Computed values

r2SCAN meta-GGA gives V_O defect in the interface region of a-SiO2 on a-InGaZnO4, interface model 2 (6.6 Å into the amorphous InGaZnO4 from interface 1) (remark: one site in one model; shallow levels aren't counted; a nearby site is lower; a lower state of another sort isn't counted; a lower structure may be missing) a stable charge state at the VBM of amorphous InGaZnO4 of 2 e and a stable charge state at the CBM of amorphous InGaZnO4 of 0.00 e.

HISS predicts that Ga-site Cu with added H close to the a-Al2O3/a-InGaZnO4 interface (1.9 Å into the amorphous InGaZnO4 from interface 1) (remark: one site in one model; shallow levels aren't counted; includes a wider rearrangement of the stack; its depth differs with its charge) has a stable charge state at the VBM of amorphous InGaZnO4 of 3 e and a stable charge state at the CBM of amorphous InGaZnO4 of -1 e.